DFT results

Formula	Space group	Theory	Result
AgGe3Te4	Imm2	r2SCAN+rVV10	interband ε2 (0.5 eV) 55; interband ε2 (0.75 eV) 35; interband ε2 (1 eV) 29; interband ε2 (1.25 eV) 39; interband ε2 (1.5 eV) 52; interband ε2 (2 eV) 42
Sc2In	P63/mmc	r2SCAN	interband ε2 (3 eV) 12; interband ε2 (5 eV) 7.0
Pt₃Ag	P4/mmm, #123	r2SCAN	interband ε2 (3 eV) 11; interband ε2 (5 eV) 4.5
TmIr₃B₂	P6/mmm, #191	r2SCAN	interband ε2 (0.5 eV) 64; interband ε2 (0.75 eV) 38; interband ε2 (1 eV) 24; interband ε2 (1.25 eV) 20; interband ε2 (1.5 eV) 18; interband ε2 (2 eV) 17
SrNi₆Ga₄	P6̄m2, #187	r2SCAN	interband ε2 (0.5 eV) 83; interband ε2 (0.75 eV) 47; interband ε2 (1 eV) 39; interband ε2 (1.25 eV) 34; interband ε2 (1.5 eV) 25; interband ε2 (2 eV) 17
Ta₂VC₂	C2/m, #12	r2SCAN	interband ε2 (0.5 eV) 55; interband ε2 (0.75 eV) 37; interband ε2 (1 eV) 33; interband ε2 (1.25 eV) 30; interband ε2 (1.5 eV) 26; interband ε2 (2 eV) 18
Er₂Mo₃Si₄	P2₁/c, #14	r2SCAN	interband ε2 (3 eV) 16; interband ε2 (5 eV) 10
PdPt5	P4/mmm	r2SCAN	interband ε2 (3 eV) 10; interband ε2 (5 eV) 4.5
Ca₄SiP	I4₁/amd, #141	r2SCAN	interband ε2 (3 eV) 8.3; interband ε2 (5 eV) 8.2
Ti4CSb2N	P-3m1	r2SCAN	interband ε2 (3 eV) 11; interband ε2 (5 eV) 12
SrYPt₂	P4/mmm, #123	r2SCAN	interband ε2 (0.5 eV) 19; interband ε2 (0.75 eV) 10; interband ε2 (1 eV) 7.4; interband ε2 (1.25 eV) 13; interband ε2 (1.5 eV) 19; interband ε2 (2 eV) 15
YPd₁₅Bi₄	P4/mmm, #123	r2SCAN	interband ε2 (0.5 eV) 64; interband ε2 (0.75 eV) 41; interband ε2 (1 eV) 36; interband ε2 (1.25 eV) 27; interband ε2 (1.5 eV) 24; interband ε2 (2 eV) 32
CuZn₅	Cm, #8	r2SCAN	interband ε2 (3 eV) 18; interband ε2 (5 eV) 3.6
MgPd2Bi	P4/mmm	r2SCAN	interband ε2 (0.5 eV) 47; interband ε2 (0.75 eV) 48; interband ε2 (1 eV) 37; interband ε2 (1.25 eV) 27; interband ε2 (1.5 eV) 24; interband ε2 (2 eV) 21
Dy₂AlGe₂	P4/mbm, #127	r2SCAN	interband ε2 (0.5 eV) 37; interband ε2 (0.75 eV) 27; interband ε2 (1 eV) 17; interband ε2 (1.25 eV) 18; interband ε2 (1.5 eV) 20; interband ε2 (2 eV) 26
BaMgPt₂Sn	I4̄m2, #119	r2SCAN	interband ε2 (3 eV) 9.2; interband ε2 (5 eV) 4.5
BaNb₄O₅F	P4/mmm, #123	r2SCAN	interband ε2 (3 eV) 7.4; interband ε2 (5 eV) 4.8
Mo₃CoB₃	Cmcm, #63	r2SCAN	interband ε2 (0.5 eV) 96; interband ε2 (0.75 eV) 63; interband ε2 (1 eV) 53; interband ε2 (1.25 eV) 44; interband ε2 (1.5 eV) 36; interband ε2 (2 eV) 28
Cu₂AgAu₄	Pbam, #55	r2SCAN	interband ε2 (3 eV) 8.7; interband ε2 (5 eV) 4.2
antiperovskite Ce₃AlN	-	r2SCAN	interband ε2 (0.5 eV) 19; interband ε2 (0.75 eV) 40; interband ε2 (1 eV) 48; interband ε2 (1.25 eV) 45; interband ε2 (1.5 eV) 26; interband ε2 (2 eV) 17
LaYAl2	Amm2	r2SCAN	interband ε2 (0.5 eV) 37; interband ε2 (0.75 eV) 38; interband ε2 (1 eV) 31; interband ε2 (1.25 eV) 23; interband ε2 (1.5 eV) 19; interband ε2 (2 eV) 16
ScPd₄Zn₃	R3̄m, #166	r2SCAN	interband ε2 (3 eV) 11; interband ε2 (5 eV) 6.5
La₁₂MgNi₆	Im3̄, #204	r2SCAN	interband ε2 (0.5 eV) 91; interband ε2 (0.75 eV) 62; interband ε2 (1 eV) 49; interband ε2 (1.25 eV) 36; interband ε2 (1.5 eV) 27; interband ε2 (2 eV) 16
YBiTe	P4/nmm, #129	r2SCAN+rVV10	interband ε2 (3 eV) 14; interband ε2 (5 eV) 11
Tb₂NiAs₂	P6₃/mmc, #194	r2SCAN	interband ε2 (0.5 eV) 2.1; interband ε2 (0.75 eV) 8.3; interband ε2 (1 eV) 15; interband ε2 (1.25 eV) 25; interband ε2 (1.5 eV) 15; interband ε2 (2 eV) 10
Sc₂RhPtIn₄	Amm2, #38	r2SCAN	interband ε2 (0.5 eV) 43; interband ε2 (0.75 eV) 34; interband ε2 (1 eV) 34; interband ε2 (1.25 eV) 26; interband ε2 (1.5 eV) 23; interband ε2 (2 eV) 17
Th₅AsS₄	Immm, #71	r2SCAN	interband ε2 (0.5 eV) 28; interband ε2 (0.75 eV) 36; interband ε2 (1 eV) 45; interband ε2 (1.25 eV) 19; interband ε2 (1.5 eV) 9.8; interband ε2 (2 eV) 4.6
ZrCu₂Zn₉	P6/mmm, #191	r2SCAN	interband ε2 (0.5 eV) 87; interband ε2 (0.75 eV) 48; interband ε2 (1 eV) 36; interband ε2 (1.25 eV) 37; interband ε2 (1.5 eV) 30; interband ε2 (2 eV) 37
NbCuSi₂	P4/nmm, #129	r2SCAN	interband ε2 (0.5 eV) 10; interband ε2 (0.75 eV) 19; interband ε2 (1 eV) 26; interband ε2 (1.25 eV) 24; interband ε2 (1.5 eV) 19; interband ε2 (2 eV) 27
RuRh₂Ga₃	P3̄m1, #164	r2SCAN	interband ε2 (3 eV) 12; interband ε2 (5 eV) 4.9
La₃Zn₃Ga₂	Cmcm, #63	r2SCAN	interband ε2 (3 eV) 11; interband ε2 (5 eV) 7.8
Ag₆SnTe₄	Fmm2, #42	r2SCAN+rVV10	interband ε2 (3 eV) 17; interband ε2 (5 eV) 8.6